Calculated properties

compound; space group; theory; range-separation parameter μ [Å⁻¹]
Sr2AuScO4; I4/mcm; a fit to the RPA's screening (on r²SCAN's bands); 1.34
Mg3HgSe4; P-43m; a fit to the RPA's screening (on r²SCAN's bands); 1.14
NH4In4IBr4; P2_1/m; a fit to the RPA's screening (on r²SCAN's bands); 1.12
Ga4SbAs3; P-43m; a fit to the RPA's screening (on r²SCAN's bands); 1.18